When a neutral P vacancy (site 1 of 3) in Ga6AlP3As4 (space group Cm) (42-atom cell, from the pure elements) is calculated with PET-OMat-S (machine-learned potential), the formation energy is 3.08 eV.
When a (001)-oriented surface of V4AlSe8 (space group F-43m) (15.1 Å film) is calculated with HSE (remark: doubtful: the cells may be in different spin or electronic states, so their differences needn't come from the stated change), the computed electronic band gap is 1.22 eV.
We ran LDA on substitutional F on the C site (F_C) in CuBC4N4 (space group P-43m) (1 in 16) and found that its total magnetic moment per cell is 1 μ_B and its largest local spin magnetic moment μ_spin is 1.107 μ_B.
We ran HSE on a (110)-oriented surface of CrCo5Ga4 (space group P4/mmm) (8.0 Å film) (remark: doubtful) and found that its work function Φ is 4.40 eV.
We ran GGA-PBEsol on Mn3Ir3Co3PbSi2 (space group Imm2) and found that its cell volume per atom is 12.9 Å3/atom.
We ran GGA-PBEsol on a neutral Te vacancy (V_Te) (next to 3 In) in AgIn2Te3I (space group P1) (28-atom cell) and found that its computed largest eigenvalue gap in the neighborhood of the Fermi level is 0.217 eV and its computed HOMO-LUMO gap is 0.000 eV.
We ran GGA-PBEsol on Ba3CaRu2O9 (space group P63/mmc) (remark: not the ground state) and found that its E_f is -2.19 eV per atom.
We ran LDA on Pd2AgSn4 (space group R-3m) and found that its DOS near E_F (about ±0.4 eV) is 0.386 states/eV per atom.
When a (001)-oriented surface of SrCuS2 (space group Cmcm) (9.0 Å film) is calculated with r²SCAN, the E_vac − E_CBM is 3.96 eV.
When substitutional Cd on the Ga site (Cd_Ga) (site 3 of 7) in Ga7AlTe2Se6 (space group P3m1) (1 in 28) is calculated with r2SCAN+D3(BJ)-ATM (remark: doubtful: the moment doesn't fit the electron count, so bands are partly filled on this k-mesh), the total magnetic moment per cell is 0.838 μ_B and the largest local spin magnetic moment μ_spin is 0.078 μ_B.
When a (10-10)-oriented surface of Ca3Pd2In3Ge (space group P-62m) (13.1 Å film) is calculated with HSE12s, the computed electronic band gap is 0.00 eV.
We ran GGA-PBEsol on Pd3Cd (space group P63/mmc) and found that its cell parameter a is 5.587 Å, its c-axis lattice parameter is 4.590 Å, its theoretical density is 11.56 g/cm³, its nearest-neighbor distance averaged over all atoms is 2.774 Å and its avg. distance from Cd to its 12 NNs is 2.803 Å.
When substitutional Ga on the Fe site (Ga_Fe) (next to 6 Fe, 2 Ni and 4 Pt) in Fe3Pt2Ni3 (space group P4mm) (1 in 12) is calculated with r²SCAN, the DOS near E_F (about ±0.4 eV) is 0.700 states/eV per atom, the spin polarization ratio near the Fermi energy is -61.44 %, the total magnetic moment per cell is 45.41 μ_B and the largest local spin magnetic moment μ_spin is 3.262 μ_B.
When a sheet of GaSF (space group Pnnm) (4 layers) is calculated with HISS, the conduction-band effective mass is 0.32 m_0.
When a neutral H vacancy (V_H) in PH4Br (space group P4/nmm) (48-atom cell, from the pure elements) is calculated with r2SCAN+D3(BJ), the formation energy is 1.59 eV.
When Sr5CaSeTe5 (space group Cm) is calculated with revPBE0 (remark: doubtful: it includes the strain energy of another functional's geometry), the mixing energy relative to Sr6SeTe5 and Ca6SeTe5 in the C2/m structure is 5.956 meV per atom.